Crystal, Symmetry, Case, observed, Theory, Remark, Result
cinnabar-type HgSe, P3₂21, at the lattice parameters of HgS, "unstrained HgSe (zinc blende, F-43m): hole mass = 0.78 m_e (single value)", DFT-LDA, -, hole mass (harmonic mean over directions) 0.551 m_e
CaCrCl₅, C2/c, -, -, DFT (PBE), doubtful, hole mass (harmonic mean over directions) 3.069 m_e
B₆O, R3̄m, -, -, r2SCAN meta-GGA, doubtful, hole mass (harmonic mean over directions) 0.509 m_e
Y₃InGa₃AlN₈, Pm, "uniaxially strained by +3% along [001], zero transverse strain", -, DFT (PBE), -, "hole mass (harmonic mean over directions) 2.446 m_e; energy relative to the unstrained cell 7.978 meV/atom; uniaxial stress, positive in tension 5.973 GPa"